Simulation summary

| Crystal | Symmetry | Method | E_b (direct exciton, electronic + ionic screening) [eV] | Radius of the direct exciton with lattice screening [Å] |
|---|---|---|---|---|
| CuMg31Ti7NbN32 | P1 | Pollmann-Büttner model on r2SCAN, with the ions' screening | 0.0561 | 9.6 |